Simulation summary

At the rSCAN level, a sheet of CoPS4 shows an electron affinity of 4.94 eV.